As2FeKMn in Cmme, (110) slab, 4.9 Å film
functional: GGA-PBEsol
density of states within about 0.2 eV of the Fermi energy: 0.663 states/eV per atom
spin polarization near EF: -20.31 %
highest spin magnetic moment among all atomic sites: 2.573 μB

Ag, (001) film, about 8 Å thick, with Co for the outermost Ag
functional: LDA
density of states within about 0.2 eV of the Fermi energy: 1.790 states/eV per atom
spin polarization near EF: -83.69 %
highest spin magnetic moment among all atomic sites: 1.857 μB

BRh3Y in R-3m, zirconium substituting for yttrium (ZrY), 1 in 7
functional: LAK
remark: doubtful
density of states within about 0.4 eV of the Fermi energy: 0.474 states/eV per atom

CdO2Zn in P3m1, (11-20) slab, 10.1 Å film
functional: GGA-PBEsol
valence band maximum below the vacuum level: 5.8 eV

Co2Cu in P-3m1, zinc substituting for cobalt (ZnCo), 1 in 18
functional: GGA-PBEsol
lattice parameter a: 2.468 Å
unit cell dimension c: 6.123 Å
doped-site bond distance d_avg, averaged over the 12 nearest neighbours: 2.500 Å
volumetric strain based on volume per atom: 0.757 %

C2PbSi in R3m, (11-20) slab, 6.8 Å film
functional: GGA-PBEsol
EA: 3.7 eV

lanthanum tritelluride (LaTe3), antimony substituting for tellurium (SbTe) (4-fold site) in a sheet, 1 in 24
functional: GGA-PBEsol
remark: doubtful: a label or description may not fit the structure that was computed
energy of substitution: 0.3 eV

CuScAsCl in R3m, sheet, 2 layers
functional: optB88-vdW
cleavage energy Ecl: 0.4 J/m^2